First-principles data

Q: What does LAK give for a Mo dopant on an Al site (13-fold site) in triclinic iron aluminum silicide (Fe$_3$Al$_2$Si$_3$) in No. 2 (substitution level 1/8) (remark: doubtful)?
A: The net spin moment of the cell is 3 μB and the largest spin moment on one atom is 1.586 μB.

Task: estimate the r2SCAN result for a Cu dopant on a Ni site (next to 3 Fe and 9 Ni) in trigonal Fe-Co-Ni compound Fe$_3$Co$_3$Ni$_4$ in No. 156 (doped with 6.25% copper) (remark: doubtful: differences from other cells or methods may come from unequal k-meshes, smearings or other settings).
Answer: net spin moment of the cell 64.4 μB and largest spin moment on one atom 2.773 μB

Q: What does HSE06 give for Bi substituting for Te in CdAlSbTe in R3m (1 in 7) (remark: doubtful)?
A: The net spin moment of the cell is 0.500 μB and the largest spin moment on one atom is 0.133 μB.

Q: What does vdW-DF2 give for a Fe dopant on an Ag site in orthorhombic AgNCO in No. 63 (substitution level 1/8) (remark: doubtful: the cell isn't fully relaxed)?
A: The net spin moment of the cell is 3 μB and the largest spin moment on one atom is 2.845 μB.

Task: estimate the DSH result for an Al dopant on a Po site in cubic Cs$_2$PoAt$_6$ in No. 225 (substitution level 1/4) (remark: doubtful).
Answer: net spin moment of the cell 1 μB

Task: estimate the r2SCAN result for a Pb dopant on an Al site (site 5 of 8) in monoclinic Al$_8$As$_7$Sb in No. 8 (substitution level 1/16) (remark: doubtful).
Answer: net spin moment of the cell 0.333 μB and largest spin moment on one atom 0.039 μB

Task: estimate the PBEsol+U result for a Ge dopant on a vanadium site in cubic cesium vanadium chloride (CsVCl$_6$) in No. 216 (substitution level 1/4).
Answer: net spin moment of the cell 0.904 μB and largest spin moment on one atom 0.101 μB

Q: What does LDA give for O substituting for F (1-fold site) in PdF4 in Fdd2 (12.5% O)?
A: The net spin moment of the cell is 1 μB and the largest spin moment on one atom is 0.541 μB.

Q: What does r2SCAN give for the neutral Fe vacancy in tetragonal lanthanum iron aluminum oxide (La$_2$FeAlO$_6$) in No. 87 (40-atom supercell) (remark: not the ground state)?
A: The net spin moment of the cell is 12 μB and the largest spin moment on one atom is 3.689 μB.

Q: What does r2SCAN give for triclinic Cs$_2$Fe$_2$TeI$_7$ in No. 1 (middle impurity pair) (remark: not the ground state; doubtful: the run may have ended in a false, metastable or unconverged electronic or spin state)?
A: The net spin moment of the cell is 20 μB and the largest spin moment on one atom is 3.691 μB.

Q: What does MVS give for a Gd dopant on a Cd site in chalcopyrite CdSnAs$_2$ in No. 122 (substitution level 1/8) (remark: doubtful)?
A: The net spin moment of the cell is 7.655 μB and the largest spin moment on one atom is 6.903 μB.

Q: What does LDA give for Se substituting for Br in Sn3Br2I4 in P-3m1 (25% Se) (remark: doubtful)?
A: The net spin moment of the cell is 0.460 μB and the largest spin moment on one atom is 0.169 μB.